First-principles data

We ran G0W0@r2SCAN, with spin-orbit coupling where it matters, at 300 K on PtSiS [P213, cubic] and found that its density-of-states mass of the electrons by G0W0 is 6.74 mₑ.
When MgCdInAsSe2 [P3m1] (start: r²SCAN, carriers: electrons) is calculated with G0W0@r2SCAN, with spin-orbit coupling where it matters, at 300 K, the density-of-states mass of the electrons by G0W0 is 0.10 mₑ.